Computed values

formula, space group, method, C44 [GPa], C55 [GPa], C66 [GPa], C15 [GPa], C25 [GPa], C35 [GPa]
Y6CN2S2, C2/m, r2SCAN, 78.2, 79.1, 60.6, -11.5, -5.6, -10.1